Task: estimate the GGA-PBE result for VMoSSe3 in P3m1, no. 156 (on the lattice of WMoSSe3) (remark: doubtful).
Answer: average DOS within approximately ±0.2 eV of the Fermi level 0.109 states/eV per atom, near-E$_{F}$ spin polarization -37.26 % and highest spin magnetic moment among all atomic sites 1.258 Bohr magnetons

Task: estimate the GGA-PBE result for Ti4SiPd in P-6m2 (on the lattice of Ru4SiPd) (remark: doubtful).
Answer: average DOS within approximately ±0.2 eV of the Fermi level 0.803 states/eV per atom

Task: estimate the GGA-PBEsol result for NbMoS2Se2 in P3m1 (-1.6% biaxial strain in the (0001) plane).
Answer: average DOS within approximately ±0.2 eV of the Fermi level 0.459 states/eV per atom

Task: estimate the DFT-LDA result for Heusler Ni$_{2}$VSn in Fm$\bar{3}$m.
Answer: average DOS within approximately ±0.2 eV of the Fermi level 1.117 states/eV per atom, avg. Fermi velocity v$_{F}$ 2.084 10⁵ m/s, near-E$_{F}$ spin polarization 43.62 % and highest spin magnetic moment among all atomic sites 0.494 Bohr magnetons

Task: estimate the LDA (VWN) result for InAgF2Cl2 in P4mm.
Answer: average DOS within approximately ±0.2 eV of the Fermi level 0.185 states/eV per atom

Task: estimate the GGA-PBE result for BiPd in R$\bar{3}$m.
Answer: average DOS within approximately ±0.2 eV of the Fermi level 0.458 states/eV per atom, avg. Fermi velocity v$_{F}$ 8.963 10⁵ m/s and total energy with respect to the Cmc21 structure 150.2 meV/atom

Q: What does rSCAN give for Ti$_{3}$Ir$_{3}$GeSi$_{2}$ in P$\bar{6}$?
A: The average DOS within approximately ±0.2 eV of the Fermi level is 0.646 states/eV per atom.

Q: What does PBEsol+D3(BJ) give for AgBiGe2P4 in I-4 (-1% biaxial strain in the (001) plane)?
A: The average DOS within approximately ±0.2 eV of the Fermi level is 0.156 states/eV per atom.

Task: estimate the vdW-DF-cx result for WReO$_{6}$ in P4/mmm (at 2.5 GPa).
Answer: average DOS within approximately ±0.2 eV of the Fermi level 0.155 states/eV per atom

Q: What does LAK give for Pb$_{2}$Bi in P6/mmm (remark: doubtful)?
A: The average DOS within approximately ±0.2 eV of the Fermi level is 0.684 states/eV per atom and the avg. Fermi velocity v$_{F}$ is 9.296 10⁵ m/s.

Q: What does rSCAN give for cobalt monoboride (CoB) in Pnma (-1.2% uniaxial strain along [010]) (remark: doubtful)?
A: The average DOS within approximately ±0.2 eV of the Fermi level is 0.225 states/eV per atom.

Task: estimate the PW91 result for NbRuB in P$\bar{6}$2m (+3% uniaxial strain along [11-20]).
Answer: average DOS within approximately ±0.2 eV of the Fermi level 0.673 states/eV per atom